First-principles data

Crystal & Symmetry & Theory & Magnetization M [μB per atom] \\
\hline
Hf$_2$GeSb$_3$ & #115 & r2SCAN+rVV10 & 0.00 \\